Calculated properties

* a-In-Ga-O (cation ratio In:Ga = 1:1), O atom (bonded to 3 In; 1.54 Å from the defect) at interstitial H (charge -1; as a hydroxyl; nearest metals Ga at 2.3 Å, In at 2.5 Å, In at 2.7 Å, In at 2.7 Å and In at 2.9 Å): LAK on r²SCAN geometries (remark: such values missed their lab check; a learned potential made the glass; metals trap two of the electrons, and in HSE06 such forms are almost never as stable as charge +1) quadrupole coupling C_Q of ¹⁷O 3.42 MHz
* underdense amorphous InGaZnO4 of density 5.24 g/cm³, O atom (bonded to 1 Ga and 2 Zn; to 1 In, 1 Ga and 1 Zn without the defect; 3.14 Å from the defect) at interstitial H (charge -1; as a hydroxyl; nearest metals Zn at 2.4 Å, Zn at 2.5 Å, Zn at 2.6 Å, In at 3.1 Å and Ga at 3.3 Å): r2SCAN meta-GGA (remark: such values missed their lab check; a learned potential made the glass; metals trap two of the electrons, and in HSE06 such forms are almost never as stable as charge +1; includes a lasting rearrangement of the glass) quadrupole coupling C_Q of ¹⁷O 5.52 MHz, field-gradient asymmetry η 0.40